Simulation summary

[r2SCAN+U+rVV10] SrLaFeTiO6 in F-43m: maximum on-site magnetic moment = 3.97 Bohr magnetons, magnetic polarization J = 0.00 T, FM stabilisation energy against the most favourable competing order = -23 meV per magnetic atom
[r2SCANh] AlNi3O6 in R3 (remark: the magnetic order is undecided): maximum on-site magnetic moment = 1.61 Bohr magnetons, magnetic polarization J = 0.00 T
[DFT-r2SCAN] Ru4Sr4O11 in Pm: maximum on-site magnetic moment = 1.30 Bohr magnetons, magnetic polarization J = 0.39 T, absolute DOS spin polarization at EF = 95 %, FM stabilisation energy against the most favourable competing order = 16 meV per magnetic atom
[DFT-r2SCAN] Fe11Ir5 in P4/mmm: maximum on-site magnetic moment = 3.19 Bohr magnetons, magnetic polarization J = 2.11 T, absolute DOS spin polarization at EF = 43 %, FM stabilisation energy against the most favourable competing order = 86 meV per magnetic atom
[DFT-r2SCAN] Al2Ni5Fe in P4/mmm: maximum on-site magnetic moment = 2.89 Bohr magnetons, magnetic polarization J = 0.53 T, absolute DOS spin polarization at EF = 49 %, FM stabilisation energy against the most favourable competing order = 22 meV per magnetic atom
[DFT-r2SCAN] Mn12Sm2P7 in P-6 (remark: 4f moments left out): maximum on-site magnetic moment = 3.78 Bohr magnetons, magnetic polarization J = 0.00 T, absolute DOS spin polarization at EF = 0.00 %, FM stabilisation energy against the most favourable competing order = -104 meV per magnetic atom
[DFT-r2SCAN] Rh4Ni5 in I4/mmm: maximum on-site magnetic moment = 1.04 Bohr magnetons, magnetic polarization J = 0.87 T, absolute DOS spin polarization at EF = 38 %, FM stabilisation energy against the most favourable competing order = 50 meV per magnetic atom
[r2SCAN+U] Mo8O15 in Pmm2 (remark: the magnetic order is undecided): maximum on-site magnetic moment = 1.65 Bohr magnetons, magnetic polarization J = 0.67 T, absolute DOS spin polarization at EF = 100 %